DFT results

1. IrAg2Zn8 intermetallic [Immm]: DFT-PBEsol minimum optical phonon frequency ω_min at the Γ point (imaginary modes negative) 32.97 cm^-1
2. MgAg3In3 [R-3]: DFT-PBEsol minimum optical phonon frequency ω_min at the Γ point (imaginary modes negative) 41.39 cm^-1
3. MgTiNi intermetallic [P4/nmm]: DFT-PBEsol minimum optical phonon frequency ω_min at the Γ point (imaginary modes negative) 106.8 cm^-1
4. BaMgPt2Al intermetallic [I-4m2]: PET-OMAD-S (machine-learned potential) minimum optical phonon frequency ω_min at the Γ point (imaginary modes negative) 87.06 cm^-1
5. Ru2NiCuAl4 intermetallic [I4mm]: DFT-PBEsol minimum optical phonon frequency ω_min at the Γ point (imaginary modes negative) 148.8 cm^-1
6. Sc2RuZn2 [I4/mmm]: PET-MAD-S 1.6 (machine-learned potential) (remark: doubtful: it relaxed to a cell whose proportions differ from the given one's by over 8%) minimum optical phonon frequency ω_min at the Γ point (imaginary modes negative) 106.3 cm^-1
7. Ga2AlAs3 [Cc]: DFT-PBEsol minimum optical phonon frequency ω_min at the Γ point (imaginary modes negative) 57.29 cm^-1
8. potassium thallium chloride (KTlCl2) [Fm-3m]: DFT-PBEsol minimum optical phonon frequency ω_min at the Γ point (imaginary modes negative) 59.64 cm^-1, orientationally averaged electronic relative permittivity ε_r,∞ 3.955, directionally averaged long-wavelength refractive index 1.989, birefringence (n_e − n_o) 0.000
9. Ag4Zn intermetallic [C2/m]: MACE-MPA-0 (machine-learned potential) minimum optical phonon frequency ω_min at the Γ point (imaginary modes negative) 72.16 cm^-1
10. PtInF6 [C2/m]: optB88-vdW minimum optical phonon frequency ω_min at the Γ point (imaginary modes negative) 62.64 cm^-1
11. Ga2Al2BAs5 [R3m]: DFT-PBEsol minimum optical phonon frequency ω_min at the Γ point (imaginary modes negative) 43.78 cm^-1
12. Ag2In5Sn intermetallic [Cm]: DFT-PBEsol minimum optical phonon frequency ω_min at the Γ point (imaginary modes negative) 14.26 cm^-1
13. LiSb3O4Cl2 [Amm2]: SevenNet-0 (machine-learned potential) minimum optical phonon frequency ω_min at the Γ point (imaginary modes negative) 53.14 cm^-1
14. palladium tin selenide (PdSnSe2) [R-3m]: DFT-PBEsol minimum optical phonon frequency ω_min at the Γ point (imaginary modes negative) 88.62 cm^-1
15. Sc2Co3Al intermetallic [P63/mmc]: MACE-MPA-0 (machine-learned potential) minimum optical phonon frequency ω_min at the Γ point (imaginary modes negative) 57.21 cm^-1
16. RhCo2Ni intermetallic [P3m1]: DFT-PBEsol minimum optical phonon frequency ω_min at the Γ point (imaginary modes negative) 105.1 cm^-1
17. Sc5RhGa4 [P4/mmm]: PET-OMat-S (machine-learned potential) minimum optical phonon frequency ω_min at the Γ point (imaginary modes negative) 62.77 cm^-1
18. FeCo6Pd intermetallic [P3m1]: EAM (force field) minimum optical phonon frequency ω_min at the Γ point (imaginary modes negative) 46.37 cm^-1
19. ZnInAsSe [R3m]: PET-MAD-S 1.6+D3(BJ) (machine-learned potential) minimum optical phonon frequency ω_min at the Γ point (imaginary modes negative) 48.94 cm^-1
20. rubidium potassium fluoride (Rb4KF5) [I4/mmm]: SevenNet-l3i5+D3(BJ) (machine-learned potential) minimum optical phonon frequency ω_min at the Γ point (imaginary modes negative) 35.78 cm^-1
21. mercury zinc telluride (Hg2ZnTe3) [Cc]: PET-OMAD-S (machine-learned potential) minimum optical phonon frequency ω_min at the Γ point (imaginary modes negative) 16.57 cm^-1
22. potassium thallium bromide (KTl2Br3) [Immm]: DFT-PBEsol minimum optical phonon frequency ω_min at the Γ point (imaginary modes negative) 26.77 cm^-1
23. Ti4SnN2O [P-6m2]: SevenNet-l3i5 (machine-learned potential) minimum optical phonon frequency ω_min at the Γ point (imaginary modes negative) 74.31 cm^-1
24. Ba2NiGe [R3m]: DFT-PBEsol minimum optical phonon frequency ω_min at the Γ point (imaginary modes negative) 58.32 cm^-1
25. barium gallium tin arsenide (Ba2GaSnAs) [P21/m]: PET-MAD-S 1.6 (machine-learned potential) minimum optical phonon frequency ω_min at the Γ point (imaginary modes negative) 44.12 cm^-1
26. Ni3Te2Se4 [C2/m]: SevenNet-l3i5 (machine-learned potential) minimum optical phonon frequency ω_min at the Γ point (imaginary modes negative) 51.83 cm^-1
27. AgCuZn2 intermetallic [I-4m2]: PET-MAD-S 1.6 (machine-learned potential) minimum optical phonon frequency ω_min at the Γ point (imaginary modes negative) 91.44 cm^-1
28. calcium zinc oxide (CaZnO2) [Pnma]: rigid-ion Morse (force field) minimum optical phonon frequency ω_min at the Γ point (imaginary modes negative) 67.84 cm^-1
29. molybdenum platinum carbide (Mo2PtC) [P-3m1]: PET-OMAD-S (machine-learned potential) minimum optical phonon frequency ω_min at the Γ point (imaginary modes negative) 91.40 cm^-1
30. ScRhAs [P-62m]: DFT-PBEsol minimum optical phonon frequency ω_min at the Γ point (imaginary modes negative) 69.02 cm^-1
31. MgCd3S2Se2 [R3m]: DFT-PBEsol minimum optical phonon frequency ω_min at the Γ point (imaginary modes negative) 28.56 cm^-1
32. Ga2Al2NP3 [R3m]: DFT-PBEsol minimum optical phonon frequency ω_min at the Γ point (imaginary modes negative) 67.44 cm^-1